DFT results

a-InGaZnO (In:Ga:Zn = 5:1:6), O atom (bonded to 3 In at 2.07 to 2.08 Å), pristine structure from quench run 5; r²SCAN with semicore states (remark: such values missed their lab check; a learned potential made the glass); ¹⁷O QCC (C_Q): 4.76 MHz